Computed values

With r²SCAN+U+rVV10, we obtain for monoclinic V8RuCu7O32 (space group C2/m) an E_f of -1.56 eV atom⁻¹. Calculations on monoclinic Mo2IrAlY2O12 (space group P21) with r2SCAN yield a ρ_calc of 6.33 g/cm^3, a ΔE vs. competing phases of 49 meV atom⁻¹ and an energy of cohesion of 6.19 eV atom⁻¹. With r2SCAN, we obtain for Sc2TaNbSi4O16 (space group P-4m2) an incompressibility of 235 GPa. Calculations on orthorhombic WP2 with r2SCAN yield a ρ_calc of 9.21 g/cm^3, an energy of cohesion of 5.32 eV atom⁻¹ and a DOS at EF of 0.176 per eV per atom. When WP2 (Cmc21) is measured, the density is 9.17 g/cm³ (MoP2 type). Calculations on the triclinic PdRbCsGe2 (010) surface (space group P-1) with PBEsol yield a γ_surf of 0.22 J/m^2. Calculations on tetragonal Ni8La3CsGe6As2 (space group P4/mmm) with r2SCAN yield a Wulff-shape surface energy Σγ_hkl A_hkl/ΣA_hkl of 0.65 J/m^2, a Wulff area fraction of the main facet family of 58 %, a Wulff shape flatness of 3.11, a Wulff shape elongation of 1, an equilibrium crystal shape (ECS) sphericity Ψ of 0.75 and a formation energy at a particle size of 5 nm of -0.511 eV atom⁻¹. Calculations on monoclinic Au2MgO4 (space group C2/c) with HSE06 yield a calculated direct gap Eg^dir of 2.80 eV and a calculated SOC-corrected band gap of 2.71 eV. With r²SCANh, we obtain for triclinic AgBa24N8F23 (space group P1) a net magnetization of 0.00 Bohr magnetons per atom. Calculations on triclinic Ga2Zn2S5 (space group P1) with r2SCAN yield an E_f of -0.87 eV atom⁻¹. Calculations on rhombohedral Al4SiCN4 (space group R3m) with HSEsol yield a calculated direct gap Eg^dir of 4.92 eV, a ρ_calc of 3.31 g/cm^3 and a ΔE vs. competing phases of 23 meV atom⁻¹. Calculations on rhombohedral AlFeAc2O6 (space group R-3) with HSE06 yield an E_f of -3.06 eV atom⁻¹. With r2SCAN, we obtain for the rhombohedral Al2Zr5C3 (0001) surface (space group R-3m) a γ_surf of 1.88 J/m^2. Calculations on orthorhombic Co3Mn2Si (space group Cmmm) with r2SCAN yield a volume of 11.2 Å³/atom. With r²SCAN+rVV10, we obtain for monoclinic ScBi2YO8 (space group P2/c) an E_f of -2.22 eV atom⁻¹. Calculations on the cubic BeZnS2 (210) surface (space group F-43m) with r2SCAN yield a γ_surf of 0.89 J/m^2. Calculations on rhombohedral ordered Ta7Te5.5Se7.5 (space group R3) with r2SCAN yield a net magnetization of 0.00 Bohr magnetons per atom. With r²SCAN+rVV10, we obtain for the tetragonal ZnCuRbTe2 (001) surface (space group I-4m2) (remark: the crystal distorts in a learned potential) a semi-local DFT ionization potential (IP) of 1.76 eV and a semilocal electron affinity χ = E_vac − EC of 0.48 eV. Calculations on rhombohedral AlAuO2 (space group R-3m) with r2SCAN yield a volume of 11.1 Å³/atom. Calculations on O at infinite dilution in hexagonal Nb5TaC6 (space group P63/mcm) with r2SCAN yield a solution energy of O on the C site of -3.01 eV, a heat of solution of oxygen on the carbon sublattice at the solubility limit of 0.73 eV and a relaxation volume of O on the C site of 0.4 Å³. Calculations on orthorhombic BeLiB5As (space group Cmce) with r²SCAN+rVV10 yield an incompressibility of 149 GPa. With r²SCAN+rVV10, we obtain for the tetragonal Bi2CuNd (102) surface (space group P4/nmm) a work function φ of 3.92 eV. Calculations on La2Y2O5Se (space group P-3m1) with HSE06 yield a calculated direct gap Eg^dir of 3.64 eV and a calculated SOC-corrected band gap of 3.21 eV. Calculations on Tb2CdS4 (space group Fd-3m) with r2SCAN (remark: 4f moments left out) yield a net magnetization of 0.00 Bohr magnetons per atom. With HISS, we obtain for orthorhombic LiAsO3 (space group Pnna) a calculated Eg (HISS) of 5.68 eV and a calculated Eg^dir − Eg (HISS) of 0.00 eV.